Calculated properties

ordered Rb2Sr2As0.5P0.5Bi (I4mm, no. 107) / optB88-vdW (remark: doubtful) / hole mass (harmonic mean over directions): 0.815 m_e